{"compound": "W", "space_group": "#229", "system": "substitutional Ga on the W site at the 1/2⟨111⟩ edge dislocation, 1/2⟨111⟩(110) slip system, dislocation line along ⟨112⟩, one defect every 7.7 Å along the dislocation", "method": "GGA-PBEsol", "shortest bond length of Ga at the dislocation core [Å]": 2.49, "Löwdin Q(Ga), core site [e]": -0.81, "separation between the most favourable binding site and the centre of the dislocation core [Å]": 0.9, "excess Voronoi volume of its most stable site in the clean dislocation core [%]": -2.8}
{"compound": "SiC", "space_group": "#186", "system": "substitutional Ga on the Si site at the C core of the basal 30° Shockley partial dislocation, 4H polytype, Burgers vector 1/3⟨1-100⟩, line along ⟨11-20⟩, glide plane (0001), core structure: glide set, with its core atoms paired along the line, one defect per 12.3 Å of line", "method": "r²SCAN", "d_min(Ga–X) in bulk, X = any neighboring atom, charge state -1 [Å]": 2, "Löwdin charge of Ga in the bulk, charge state -1 [e]": 0.53}
{"compound": "AlN", "space_group": "#186", "system": "Ga substituting for Al at an a-type threading edge dislocation (TED), Burgers vector 1/3⟨11-20⟩, line along [0001], glide plane (1-100), core structure: 4 ring, one defect per 10.0 Å of line", "method": "r²SCAN", "d_min(Ga–X) in bulk, X = any neighboring atom, charge state 0 [Å]": 1.94, "Löwdin charge of Ga in the bulk, charge state 0 [e]": 0.85, "relaxation volume in the bulk, charge state 0 [Å3]": 1.9}